DFT results

Calculations on the (001) facet of sodium titanium oxide (Na2TiO3) (C2/c) (10.0 Å thick film) with LAK yield an E_vac − E_VBM of 5.40 eV.
Calculations on the (110) facet of cesium potassium iridium hydride (Cs2KIrH6) (Fm-3m) (12.4 Å thick film) with LDA yield an E_vac − E_VBM of 3.61 eV.
Calculations on the (010) facet of MgHg2SeTe2 (Cm) (4.5 Å thick film) with MS0 yield an E_vac − E_VBM of 5.53 eV.
With HSE06, we obtain for the (11-20) facet of barium zirconium oxide (BaZrO3) (R-3c) (5.9 Å thick film) an E_vac − E_VBM of 5.66 eV.
Calculations on the (100) facet of SrCu2SiS4 (I-42m) (6.1 Å thick film) with r²SCAN yield an E_vac − E_VBM of 5.03 eV.
With PBEsol+D3(BJ), we obtain for the (001) facet of rubidium lithium bromide (RbLiBr2) (P4/nmm) (9.6 Å thick film) an E_vac − E_VBM of 5.70 eV.
Calculations on the (001) facet of bismuth rhodium oxide (BiRhO3) (Pnma) (5.3 Å thick film) with PBEsol yield an E_vac − E_VBM of 4.21 eV.
With HISS, we obtain for the (11-20) facet of calcium tin telluride (Ca2SnTe3) (P-3m1) (8.9 Å thick film) an E_vac − E_VBM of 4.83 eV.
With optB88-vdW, we obtain for the (001) facet of SrHN (Cmcm) (8.1 Å thick film) an E_vac − E_VBM of 2.85 eV.
Calculations on the (010) facet of yttrium scandium indium nitride (YScInN3) (Pmmn) (11.8 Å thick film) with LAK yield an E_vac − E_VBM of 4.01 eV.
With HSEsol, we obtain for the (100) facet of GaAl4PAs4 (Imm2) (8.0 Å thick film) an E_vac − E_VBM of 5.89 eV.
Calculations on the (11-20) facet of KAsSeO6 (P312) (7.3 Å thick film) with HSE12s yield an E_vac − E_VBM of 8.77 eV.